We ran r2SCAN+U on the (110) GaCrTeO6 surface (P42nm, tetragonal) (top layer 3 O, then Ga2Cr2Te2O6, from the bulk band edges) and found that its ionization potential is 7.39 eV.
We ran hybrid DFT (HSE06) on the (001) K2Ni3S4 surface (Fddd, orthorhombic) (top layer K, then 2 S, from the bulk band edges) and found that its ionization potential is 3.91 eV.
When the (0001) surface of MgBe2N2 (P-3m1) (ending in Be over N, from the bulk band edges) is calculated with DFT (r2SCAN), the ionization potential is 4.56 eV.
We ran hybrid DFT (HSE06) on the (10-11) surface of SrAs2O6 (P-31m) (ending in 2 O over As, from the bulk band edges) and found that its ionization potential is 8.80 eV.
When the (010) NH4Sn(SO4)F surface (P21/c, monoclinic) (top layer H, then N, from the bulk band edges) is calculated with r2SCAN+rVV10, the ionization potential is 5.58 eV.
We ran hybrid DFT (HSE06) on the (100) orthorhombic silicon(IV) selenide surface (top layer Se, then Si, from the bulk band edges) and found that its ionization potential is 6.22 eV.
When the (100) surface of MgRu2O6 (P42/mnm) (ending in 2 O over O, from the bulk band edges) is calculated with DFT (r2SCAN), the ionization potential is 6.49 eV.
We ran DFT (r2SCAN) on the (001) surface of Pr3NbO7 (Cmcm) (ending in half a plane of PrNb over 2 O, from the bulk band edges) (remark: 4f levels left out) and found that its ionization potential is 5.59 eV.
We ran DFT (r2SCAN) on the (01-1) surface of BaSi7P10 (P1) (ending in P over Si, from the bulk band edges) and found that its ionization potential is 5.78 eV.
We ran DFT (r2SCAN) on the (221) surface of CuWO4 (P-1) (ending in half a plane of O over half a plane of O and CuO, from the bulk band edges) and found that its ionization potential is 7.56 eV.
When the (001) surface plane of V3O6(AsO4) (P-4m2, tetragonal) (top layer 5 O, then V, from the bulk band edges) is calculated with r2SCAN+rVV10, the ionization potential is 7.94 eV.
We ran hybrid DFT (HSE06) on the (001) K2Na(NH2)3 surface (P42/m, tetragonal) (top layer half a plane of K, then 2 H, from the bulk band edges) and found that its ionization potential is 4.62 eV.
We ran hybrid DFT (HSE06) on the (10-11) surface of Zn2GeO4 (R-3) (ending in O (out of ZnO) over Zn, Zn, O, Ge, 2 O and O, from the bulk band edges) and found that its ionization potential is 8.76 eV.
When the (110) surface of MgZnSe2 (Pmc21) (ending in MgZnSe2 over MgZnSe2, from the bulk band edges) is calculated with hybrid DFT (HSE06), the ionization potential is 6.59 eV.
When the (001) Sr2Ca(BO3)2 surface (C2/m, monoclinic) (top layer Sr, then 2 O, from the bulk band edges) is calculated with hybrid DFT (HSE06), the ionization potential is 5.59 eV.
We ran hybrid DFT (HSE06) on the (001) Ba4Hf3O10 surface (I4/mmm, tetragonal) (top layer O, then Ba, from the bulk band edges) and found that its ionization potential is 4.68 eV.
We ran hybrid DFT (HSE06) on the (10-10) surface of SrScSi4N7 (P63mc) (ending in N over SrSi (out of SrScSi), 2 N, Sc (out of SrScSi), 2 Si, 2 N and Si2N3, from the bulk band edges) and found that its ionization potential is 4.87 eV.
We ran hybrid DFT (HSE06) on the (110) Mg4Se3S surface (Pmn21, orthorhombic) (top layer MgS, then MgSe, from the bulk band edges) and found that its ionization potential is 6.79 eV.
When the (010) In2SiS3 surface (P-1, triclinic) (top layer In, then InS2, from the bulk band edges) is calculated with r2SCAN+rVV10, the ionization potential is 4.77 eV.
When the (011) C16H12NiO12 surface (P-1, triclinic) (top layer O, then H and CH, from the bulk band edges) is calculated with r2SCAN+rVV10, the ionization potential is 6.54 eV.
When the (001) barium sulphate surface (Pnma, orthorhombic) (top layer O, then O and Ba, from the bulk band edges) is calculated with hybrid DFT (HSE06), the ionization potential is 8.12 eV.
When the (010) surface of ZrTi2O6 (Cm) (ending in ZrTi2O6 over ZrTi2O6, from the bulk band edges) is calculated with DFT (r2SCAN), the ionization potential is 7.09 eV.
When the (12-1) La3WO7 surface (P21/m, monoclinic) (top layer half a plane of O, then O and O, from the bulk band edges) is calculated with hybrid DFT (HSE06), the ionization potential is 3.53 eV.
When the (103) Ba2Mn2OSe2F2 surface (I4/mmm, tetragonal) (top layer Se, then F, from the bulk band edges) is calculated with DFT (r2SCAN), the ionization potential is 3.71 eV.
We ran hybrid DFT (HSE06) on the (110) MgCd2S3 surface (Cmc21, orthorhombic) (top layer MgCdS2, then MgCdS2, from the bulk band edges) and found that its ionization potential is 6.89 eV.
We ran r2SCAN+rVV10 on the (110) surface of Cs2SnI6 (Fm-3m) (ending in half a plane of I over Cs2SnI2, from the bulk band edges) and found that its ionization potential is 6.20 eV. Experiment gives Cs2SnI6 (Fm-3m) an ionisation energy of 5.92 eV (approximate value, X-ray photoelectron spectroscopy).
When the (111) YBiO4 surface (P2/c, monoclinic) (top layer half a plane of O, then O, half a plane of O and O, from the bulk band edges) is calculated with hybrid DFT (HSE06), the ionization potential is 8.00 eV.
When the (101) tetragonal sodium tetrahydroaluminate surface (top layer Na, then H, from the bulk band edges) is calculated with DFT (r2SCAN), the ionization potential is 5.98 eV.
We ran hybrid DFT (HSE06) on the (010) surface of NaAl5Ti2O12 (Pbam) (ending in half a plane of NaAl over O, from the bulk band edges) and found that its ionization potential is 6.91 eV.
When the (111) surface of Mn2GeO4 (Pbam) (ending in 2 O over MnO, from the bulk band edges) is calculated with hybrid DFT (HSE06), the ionization potential is 5.16 eV.
We ran hybrid DFT (HSE06) on the (10-17) SiAsSe3 surface (R-3, rhombohedral) (top layer Se, then Se (out of SiSe), Si (out of SiSe), Se, As and Se, from the bulk band edges) and found that its ionization potential is 5.64 eV.
When the (103) Li2U3O7(PO4)2 surface (I41/amd, tetragonal) (top layer O, then Li, UO3 (out of U2O5), O, P, O, UO2 (out of U2O5), O, OP and UO4, from the bulk band edges) is calculated with hybrid DFT (HSE06), the ionization potential is 6.93 eV.